Calculated properties

[r²SCAN] skutterudite cobalt triantimonide (remark: without LO-TO splitting): highest phonon wavenumber at q = 0 (without LO–TO splitting) = 268 cm-1; vs measured: highest zone-centre phonon 275 cm⁻¹ (skutterudite, highest infrared-active F_u mode, far-infrared spectroscopy)
[r²SCAN] B19 PtMo, -0.5% [001] uniaxial strain (remark: without LO-TO splitting): highest phonon wavenumber at q = 0 (without LO–TO splitting) = 225 cm-1